Co(0001) (P63/mmc)/InSb(111)A (F-43m) interface by r2SCAN+rVV10 (remark: this method failed a lab check: work of separation) -> ideal work of separation 2.00 J/m²
Sn(100) on NaCl(110) (rock salt structure) by r2SCAN+rVV10 (remark: this method failed a lab check: a work of adhesion's change between two substrates) -> ideal work of separation 0.310 J/m², work of adhesion (limited to the metal's work of cohesion) 0.314 J/m², equilibrium contact angle 118 degrees
Ru(0001) on BeAl2O4(100) (olivine structure) by r2SCAN+rVV10 (remark: this method failed a lab check: a work of adhesion's change between two substrates) -> ideal work of separation 1.74 J/m², work of adhesion (limited to the metal's work of cohesion) 1.74 J/m², equilibrium contact angle 118 degrees
bilayer Pb2Bi2Se5 by r2SCAN+rVV10 (remark: this method failed a lab check: work of separation) -> W_sep 0.303 J/m²
Ca2AsI(0001) (R-3m)/Si(100) (Fd-3m) interface, lattice match 4 by r2SCAN+rVV10 -> ideal work of separation 0.588 J/m², minimum distance across the interface d_min 2.59 angstrom, interface dipole -0.304 eV
Pnma Ni2Si(101) on I4/mmm Ba4As2O(110) by r2SCAN+rVV10 (remark: this method failed a lab check: work of separation) -> ideal work of separation 1.28 J/m²
Cu(100) (Fm-3m)/MoTe2(0001) (P63/mmc) interface by r2SCAN+rVV10 (remark: this method failed a lab check: work of separation) -> ideal work of separation 1.06 J/m²
I41/amd Sn(101) on Pm-3n Mo3Ga(111) by r2SCAN+rVV10 -> ideal work of separation 3.26 J/m², minimum distance across the interface d_min 2.75 angstrom, work function of Sn minus that of Mo3Ga 0.108 eV
AgCoO2(0001) (P63/mmc)/Ga2O3(0001) (R-3c) interface by r2SCAN+rVV10 -> ideal work of separation 1.20 J/m², minimum distance across the interface d_min 2.16 angstrom, interface dipole -0.274 eV
P42/mnm GeO2(110) on P-4m2 AlInAs2(100) [zincblende (110)] by r2SCAN+rVV10 -> ideal work of separation 0.946 J/m², minimum distance across the interface d_min 1.83 angstrom, interface dipole 1.14 eV
LuS(100) (Fm-3m)/NiSi(001) (Pnma) interface by r2SCAN+rVV10 -> ideal work of separation 2.01 J/m², minimum distance across the interface d_min 2.72 angstrom, work function of LuS minus that of NiSi -2.16 eV
TiO2(101) (I41/amd)/CuGaS2(110) (I-42d) interface by r2SCAN+rVV10 -> ideal work of separation 0.943 J/m², minimum distance across the interface d_min 1.89 angstrom, interface dipole -0.157 eV
P4/nmm TaMoN(001) on P-6m2 WC(10-10) by r2SCAN+rVV10 -> ideal work of separation 2.44 J/m², minimum distance across the interface d_min 2.08 angstrom, work function of TaMoN minus that of WC -2.83 eV
YZn(110) (Pm-3m)/TaN(100) (Fm-3m) interface, lattice match 2 by r2SCAN+rVV10 -> ideal work of separation 2.30 J/m², minimum distance across the interface d_min 2.23 angstrom, work function of YZn minus that of TaN 0.649 eV
Fe(110) (Im-3m)/Li(110) (Im-3m) interface by r2SCAN+rVV10 -> ideal work of separation 2.25 J/m², minimum distance across the interface d_min 2.50 angstrom, work function of Fe minus that of Li 1.77 eV
P63/mmc Be(0001) on I41/amd ZrSiO4(100) by r2SCAN+rVV10 (remark: this method failed a lab check: work of separation) -> ideal work of separation 0.633 J/m²